Computed values

[DFT (PBEsol)] MnPd7 [Fm-3m, No. 225], neutral interstitial H (H_i), 32-atom simulation cell (remark: not the ground state): largest displacement magnitude among host-lattice atoms = 0.054 Å
[r2SCAN meta-GGA] Ta3Mo [Immm], neutral Ta vacancy (site 1 of 2), 36-atom cell: largest displacement magnitude among host-lattice atoms = 0.096 Å
[r2SCAN meta-GGA] Sr2Pt4Si3 [C2], neutral Pt-on-Si antisite (4-fold site), 36-atom cell (remark: doubtful: the cells may differ in a second way, such as a distortion that only some of them made, so their differences needn't come from the stated change): largest displacement magnitude among host-lattice atoms = 0.331 Å
[r2SCAN meta-GGA] Sc5RuNi2 [I4/mcm, No. 140], neutral interstitial B (B_i), 32-atom simulation cell: largest displacement magnitude among host-lattice atoms = 0.290 Å